Simulation summary

compound, case, functional, remark, result
isolated slab with 6 metal-atom layers built from bulk P42/nmc ZrO2 in the (001) orientation, "Miller indices referred to a 3.6 × 3.6 × 5.2 Å cell, NH substituted for O, 2 per 26 Å² surface cell on each side", HSE06 on r2SCAN+rVV10 geometries, not checked against measurements; the bare film is only metastable, "substitution energy relative to the clean slab, per O replaced by NH, with NH3 as reactant and H2O as by-product (negative if exothermic) 1.081 eV"
Pca2_1 Hf0.5Zr0.5O2 (010) slab in vacuum (6 cation layers), "polar axis along c, alternating Hf and Zr planes, 2 NH3 adsorbed per 27 Å² surface cell on each side", r2SCAN on r2SCAN+rVV10 geometries, not checked against measurements; the bare film is only metastable, ΔE per adsorbed NH3 with respect to the clean film (negative when adsorption is favored) -1.222 eV
Pca2_1 HfO2 (011) slab in vacuum (8 cation layers), "polar axis ∥ c, 1×2 cell (74 Å²), OH⁻ adsorption on the (+) face and H⁺ adsorption on the (−) face, 1 each per cell", PBEsol on r2SCAN+rVV10 geometries, not checked against measurements; includes the effect of the field from its faces' net charge; the bare film is only metastable, E(products) − E(reactants) per pair of charges put on the faces when the bare slab takes up H2O -3.211 eV